SOGGA gives As2O6Ra (P-31m) an atomic volume of 14.0 Å³ per atom.

r2SCAN-L predicts that AgHoO2 (R-3m) (remark: not the ground state) has a maximum local spin moment of 3.801 μ_B.

LDA predicts that AlGaTe2 (Cm) (-1.5% biaxial strain in the (001) plane) (remark: doubtful) has an effective mass of electrons of 0.26 m0.

In the lab, KHF2 (I4/mcm) shows a formation enthalpy of -927.7 kJ/mol, or -2.404 eV/atom (298.15 K). LDA gives potassium bifluoride (R-3m) an E_f of -2.48 eV per atom.

Measurements on LaGaO3 (perovskite, Pnma) find a density of 7.208 g/cm³ (from unit-cell volume). HSE06+D3 gives lanthanum gallate (Pm-3m) a crystallographic density Dx of 7.410 g cm⁻³, an average distance from each atom to its closest neighbor of 2.090 Å, a unit-cell parameter a of 3.860 Å and a mean distance between the lanthanum site and the 4 closest atoms of 2.729 Å.

r²SCAN gives lead manganese tungstate (P21/c) (remark: not the ground state) an atomic volume of 13.2 Å³ per atom.

PBEsol predicts that Ba2Ir4In3Ga (P-4m2) (remark: doubtful) has a mean density of states in a window of roughly ±0.2 eV centred on EF of 0.475 states/eV per atom.

PET-OMAD-S (machine-learned potential) predicts that Ge6S3Se2Te (Cm) has a bulk modulus of 42 GPa.

LDA gives GeNi3SiTi (P-6m2) (remark: doubtful: it includes the strain energy of another functional's geometry) an E_f of -0.30 eV per atom.

r2SCAN+D3(BJ) gives S7TeW3Zr (P3m1) (-0.8% (0001) biaxial strain) a mean density of states in a window of roughly ±0.4 eV centred on EF of 0.148 states/eV per atom, a strain-induced change in total energy of 2.146 meV per atom and a direction-averaged in-plane stress σip (positive for tension) of -2.113 GPa.

SevenNet-l3i5 (machine-learned potential) gives MoV11 (Immm) a Hill-averaged shear modulus GH of 48.29 GPa, a Hill-averaged Young's modulus of 133.2 GPa, a Poisson's ratio (Voigt–Reuss–Hill average) of 0.379, a longitudinal sound velocity vl (polycrystalline) of 6.102 km s⁻¹, a polycrystalline transverse sound velocity of 2.694 km s⁻¹ and a θD^el of 378.8 K.

r²SCAN predicts that MnFeAu4Pd3 (P-1) (P-1 order with 67% unlike pairs) has an E_f of -0.20 eV per atom.